Calculated properties

formula; theory; remark; result
trigonal BaMg2Bi2(10-11) on hexagonal Na3P(10-11), coincidence cell 3; r2SCAN+rVV10 with HSE06 band edges; -; "valence band discontinuity ΔEv (positive if higher in the film) 0.653 eV; conduction band discontinuity ΔEc (positive if higher in the film) 0.0660 eV"
rock-salt NiO(100) on tetragonal LaCuOS(001); r2SCAN+rVV10 with HSE06 band edges; -; "valence band discontinuity ΔEv (positive if higher in the film) -1.47 eV; conduction band discontinuity ΔEc (positive if higher in the film) 0.306 eV"
trigonal Ta2C(01-11)/cubic ZnSe(110); r2SCAN+rVV10 with HSE06 band edges; this method failed a lab check: a barrier's change between two metals on one substrate; "Schottky barrier height for electrons 0.108 eV; Schottky barrier height for holes 2.23 eV"
trigonal La2O2Se(01-11) on ilmenite-type CaSnO3(01-12); r2SCAN+rVV10 with HSE06 band edges; -; "valence band discontinuity ΔEv (positive if higher in the film) 1.91 eV; conduction band discontinuity ΔEc (positive if higher in the film) 0.367 eV"
orthorhombic Cu2GeTe3(101) deposited on hexagonal MoTe2(0001); r2SCAN+rVV10; -; "shortest distance across the interface 2.59 angstrom; interface dipole Δ 0.0460 eV"
In0.1875Ga0.8125N/GaN heterojunction, pseudomorphic on In0.1875Ga0.8125N(10−10); HSE06 with spin–orbit coupling; this method failed a lab check: barrier for holes; valence band discontinuity ΔEv (positive if higher in the first layer) 0.0719 eV
Im-3m K(111) on Fm-3m Ag(111); r2SCAN+rVV10; -; "work per unit area to separate the interface into two free surfaces 0.957 J m⁻²; shortest distance across the interface 3.11 angstrom; contact potential difference Φ(film) − Φ(substrate) -2.22 eV"
trigonal ZrTe2(0001) deposited on vacancy-ordered double perovskite Cs2ZrCl6(110); r2SCAN+rVV10; this method failed a lab check: work of separation; work per unit area to separate the interface into two free surfaces 0.141 J m⁻²
cubic CaS(100) deposited on hexagonal MoS2(0001); r2SCAN+rVV10; -; "work per unit area to separate the interface into two free surfaces 0.355 J m⁻²; shortest distance across the interface 3.45 angstrom; interface dipole Δ -0.142 eV"
cubic TaN(100)/L-Mg2NF(001); r2SCAN+rVV10 with HSE06 band edges; this method failed a lab check: a barrier's change between two metals on one substrate; "Schottky barrier height for electrons 0.952 eV; Schottky barrier height for holes 2.72 eV"
α-SnWO4(110) on orthorhombic Ca2Sn(101); r2SCAN+rVV10 with HSE06 band edges; -; "valence band discontinuity ΔEv (positive if higher in the film) -1.97 eV; conduction band discontinuity ΔEc (positive if higher in the film) -0.568 eV"
tetragonal Nb5Te4(110) deposited on bcc W(100); r2SCAN+rVV10; -; "work per unit area to separate the interface into two free surfaces 2.48 J m⁻²; shortest distance across the interface 2.58 angstrom; contact potential difference Φ(film) − Φ(substrate) -0.207 eV"
cubic CsF(100) on hexagonal WSe2(0001); r2SCAN+rVV10 with HSE06 band edges; -; "valence band discontinuity ΔEv (positive if higher in the film) -1.73 eV; conduction band discontinuity ΔEc (positive if higher in the film) 4.20 eV"
fcc Rh(110) deposited on fcc Au(100), coincidence cell 3; r2SCAN+rVV10; -; "work per unit area to separate the interface into two free surfaces 3.25 J m⁻²; shortest distance across the interface 2.67 angstrom; contact potential difference Φ(film) − Φ(substrate) -0.583 eV"
V3Bi on amorphous HfSiO4; r²SCAN; "a learned potential made the glass; this method failed a lab check: effective work function on HfO₂"; effective work function 4.23 eV
GaSb(100) contacted by MoSi2; r2SCAN with HSE06 band edges; "this method failed a lab check: a barrier's change between two contacts on one III–V crystal; this method failed a lab check: a barrier's change between two nitrides or other such compounds on Si or Ge"; "Schottky barrier height for electrons 0.518 eV; Schottky barrier height for holes 0.0194 eV"